DFT results

GeO2 on Ge(001), Ge atom (bonded to 3 Ge at 2.53 to 2.62 Å; 0.0 Å from the defect's centre; 1.1 Å into the Ge from the interface) at a Ge dangling bond (backed by three Ge) (charge -1; 1.1 Å into the Ge from the interface) in a stack / r2SCAN ΔSCF on HSE06 geometries (remark: atoms' shifts narrowly missed their lab check; one small model of the interface) / change in the same atom's Ge 2p binding energy on introducing the defect -0.88 eV
w-aluminium nitride, (Ge_Al + Zn_Al) complex, charge 0, atom: Ge with 4 N at 1.83 to 1.89 Å, part of the defect / r2SCAN ΔSCF (remark: such values missed their lab check) / Ge 2p core-level shift with respect to Ge_Al in the +1 charge state -0.62 eV / initial-state contribution to the Ge 2p core-level shift relative to substitutional Ge on the Al site in charge state +1 -0.62 eV / final-state screening term in ΔEB(Ge 2p) relative to Ge_Al(q = +1) 0.00 eV
pseudomorphic Si0.5Ge0.5 on Si(001), Ge atom (bonded to 1 Si at 2.40 Å and 2 Ge at 2.45 to 2.60 Å; 2.1 Å from the defect's centre; 4.9 Å into the Si0.5Ge0.5 from the interface) at a Ge vacancy (charge 0; 3.5 Å into the Si0.5Ge0.5 from the interface) in a stack / HSE06 ΔSCF (remark: atoms' shifts narrowly missed their lab check; one small model of the interface) / Ge 2p XPS chemical shift relative to the average binding energy inside defect-free Si0.5Ge0.5 -0.08 eV
SiO2 on relaxed Si0.25Ge0.75(001), Ge atom (bonded to 2 Si at 2.42 to 2.48 Å and 1 Ge at 2.51 Å; 0.0 Å from the defect's centre; 0.9 Å into the Si0.25Ge0.75 from the interface) at a Ge dangling bond (backed by two Si and one Ge) (charge -1; 0.9 Å into the Si0.25Ge0.75 from the interface) in a stack / r2SCAN ΔSCF on HSE06 geometries (remark: atoms' shifts narrowly missed their lab check; one small model of the interface; the alloy is an ordered stand-in) / Ge 2p XPS chemical shift relative to the average binding energy inside defect-free Si0.25Ge0.75 -1.40 eV
Al2O3-covered Ge(001), Ge atom (bonded to 1 N at 1.92 Å and 3 Ge at 2.47 to 2.58 Å; bonded to the added N; 1.8 Å into the Ge from the interface) at a Ge dangling bond (backed by three Ge) with N in place of the Ge (charge -1; spin moment 1 μB; 1.2 Å into the Ge from the interface) in a stack / HSE06 ΔSCF (remark: atoms' shifts narrowly missed their lab check; one small model of the interface; the mean of any spin-split line) / change in the same atom's Ge 2p binding energy on introducing the defect -0.05 eV
cubic yttrium(III) oxide (Ia-3, cubic), (Ge_Y + V_O) complex, charge +3, on the Y site with 6 O at 2.25 to 2.33 Å, atom: Ge with 4 O at 1.79 to 1.84 Å, part of the defect / HSE06 ΔSCF on r2SCAN geometries (remark: such values missed their lab check) / Ge 2p core-level shift with respect to Ge_Y in the +1 charge state 0.52 eV
Si0.75Ge0.25(001)/SiO2 heterostructure with the Si0.75Ge0.25 epitaxially strained to Si, Ge atom (bonded to 3 Si at 2.36 to 2.37 Å and 1 Ge at 2.43 Å; 4.5 Å from the defect's centre; 7.7 Å into the Si0.75Ge0.25 from the other interface) at interstitial H (charge -1; 8.9 Å into the Si0.75Ge0.25 from the interface) in a stack / HSE06 ΔSCF (remark: atoms' shifts narrowly missed their lab check; one small model of the interface; the alloy is an ordered stand-in) / Ge 2p XPS chemical shift relative to the average binding energy inside defect-free Si0.75Ge0.25 -0.31 eV
SiO2 on Si0.5Ge0.5(001) strained to Si, Ge atom (bonded to 2 Si at 2.41 to 2.58 Å and 2 Ge at 2.45 to 2.46 Å; 4.2 Å from the defect's centre; 7.7 Å into the Si0.5Ge0.5 from the other interface) at interstitial H (charge -1; 7.9 Å into the Si0.5Ge0.5 from the interface) in a stack / r2SCAN ΔSCF on HSE06 geometries (remark: atoms' shifts narrowly missed their lab check; one small model of the interface; the alloy is an ordered stand-in) / Ge 2p XPS chemical shift relative to the average binding energy inside defect-free Si0.5Ge0.5 -0.69 eV
diamond-cubic Ge (Fd-3m), Ga on Ge's site next to a vacancy of Ge, at the measured lattice, charge -1, atom: Ge with 1 Ga at 2.42 Å and 3 Ge at 2.44 to 2.47 Å, 2.4 Å from the defect / r2SCAN ΔSCF (remark: such values missed their lab check; the ground state's spin is unsure; one k-point can split like atoms by about 0.3 eV) / Ge 2p core-level shift relative to the perfect crystal -0.43 eV / initial-state contribution to the Ge 2p core-level shift relative to the perfect crystal -0.39 eV / final-state relaxation contribution to the Ge 2p BE shift from the perfect-lattice value -0.04 eV